According to LAK on r2SCAN geometries, an O atom (bonded to 2 In and 1 Ga; 2.30 Å from the defect) at interstitial H (charge +1; as a hydroxyl; nearest metals In at 2.4 Å, In at 2.4 Å, In at 3.0 Å, Ga at 3.1 Å and Ga at 3.1 Å) in amorphous In-Ga-O with In:Ga = 2:1 (remark: such values missed their lab check; a learned potential made the glass) has a C_Q (e²qQ/h) of ¹⁷O of 5.43 MHz.

At the LAK on r2SCAN geometries level, an O atom (bonded to 1 In and 3 Zn; 2.86 Å from the defect) at interstitial H (charge +1; as a hydroxyl; nearest metals Zn at 2.3 Å, Zn at 2.4 Å, In at 2.5 Å, In at 2.7 Å and Zn at 2.9 Å) in amorphous In-Zn-O with In:Zn = 1:5 (remark: such values missed their lab check; a learned potential made the glass) shows a C_Q (e²qQ/h) of ¹⁷O of 1.81 MHz.

At the HSE06 on r2SCAN geometries level, an O atom (bonded to 2 In and 2 Zn; 2.85 Å from the defect) at interstitial H (charge -1; as H on metal; nearest metals In at 1.9 Å, Zn at 2.0 Å, In at 2.2 Å, In at 3.2 Å and In at 3.2 Å) in amorphous In-Zn oxide (In:Zn = 1:2) (remark: such values missed their lab check; a learned potential made the glass; usually not the lowest form at this charge) shows a C_Q (e²qQ/h) of ¹⁷O of -2.57 MHz.

At the LAK on r2SCAN geometries level, an O atom (bonded to 3 In and 1 Zn; 3.88 Å from the defect) at interstitial H (charge +1; as a hydroxyl; nearest metals Zn at 2.4 Å, In at 2.5 Å, In at 2.6 Å, In at 2.7 Å and In at 3.0 Å) in amorphous phase of In-Ga-Zn-O with 5:1:6 cation stoichiometry (remark: such values missed their lab check; a learned potential made the glass; the structure isn't a minimum in HSE06) shows a C_Q (e²qQ/h) of ¹⁷O of -1.98 MHz.